formula	space group	system	method	remark	result
Cu$_{2}$Lu$_{2}$O$_{5}$	Pna2$_{1}$	-	r²SCAN	-	calculated bandgap energy 1.47 eV
Ir$_{2}$Ca$_{2}$Si	C2/c	p-type transport	r2SCAN + spin-orbit coupling	The undoped crystal's own electrons and holes change the coefficient by 10 μV/K or more up to 10²¹ per cm³ at 300 K, up to 10²¹ at 600 K and up to 10²¹ at 900 K, and the second set's often at heavier doping and lower temperature too. Those values, of which some even have their sign reversed, hang on the overlap, and on giving electrons and holes the same relaxation time. HSE06 gives these bands no gap	Seebeck coefficient S at T = 900 K and doping concentration 1e+18 cm⁻³ -20 μV/K; Seebeck coefficient S at T = 900 K and doping concentration 1e+19 cm⁻³ -20 μV/K; Seebeck coefficient S at T = 900 K and doping concentration 1e+20 cm⁻³ -20 μV/K; Seebeck coefficient S at T = 900 K and doping concentration 1e+21 cm⁻³ -18 μV/K
scheelite-type CaMoO4	I41/a	electrons	HSE06 + spin-orbit coupling	-	Seebeck coefficient S at room temperature and doping concentration 1e+18 cm⁻³ -623 μV/K; Seebeck coefficient S at room temperature and doping concentration 1e+19 cm⁻³ -425 μV/K; Seebeck coefficient S at room temperature and doping concentration 1e+20 cm⁻³ -233 μV/K; Seebeck coefficient S at room temperature and doping concentration 1e+21 cm⁻³ -79 μV/K
Sr3P3N7	P2/c	holes	HSE06 + spin-orbit coupling	-	Seebeck coefficient S at T = 900 K and doping concentration 1e+18 cm⁻³ 754 μV/K; Seebeck coefficient S at T = 900 K and doping concentration 1e+19 cm⁻³ 555 μV/K; Seebeck coefficient S at T = 900 K and doping concentration 1e+20 cm⁻³ 357 μV/K; Seebeck coefficient S at T = 900 K and doping concentration 1e+21 cm⁻³ 160 μV/K